Crystal & Space group & Case & Method & Cubic forces at classical thermal displacements percent of harmonic & Four phonon percent of heat carrying phonons scattering & Tunnelling percent of conductivity \\
\hline
SmMoO4Cl & C2/m, #12 & temp. 300 K & r2SCAN meta-GGA & 14 & 24 & 16 \\